DFT results

Within r2SCAN+SOC, tetragonal Y2ScAu2 (101) in P4/mbm, #127 (11.8 Å thick film) (remark: doubtful: it includes the strain energy of another functional's geometry) is found to have an E_surf of 1.28 J m⁻².
Within LDA, orthorhombic Ag3Sn (100) in Imm2, #44 (6.3 Å thick film) (remark: doubtful: it includes the strain energy of another functional's geometry) is found to have an E_surf of 0.97 J m⁻².
Within LDA, tetragonal Ti2PtNi2 (100) in P4/mbm, #127 (10.1 Å thick film) (remark: doubtful: it includes the strain energy of another functional's geometry) is found to have an E_surf of 2.89 J m⁻².
Within LDA, orthorhombic TaMo (001) in Pmmm, #47 (11.4 Å thick film) (remark: doubtful: it includes the strain energy of another functional's geometry) is found to have an E_surf of 3.09 J m⁻².